Sr2FeReO6 (I4/m), (100) surface, 5.5 Å film
functional: r2SCAN
magnetization M: 0.50 Bohr magnetons per atom

tetragonal YAgIn$_{5}$ (P4/mmm, No. 123), substitutional Zn on the In site (12-fold site), 1 in every 20 substituted
functional: PET-MAD-S 1.6 (machine-learned potential)
substitution energy E$_{sub}$: 0.18 eV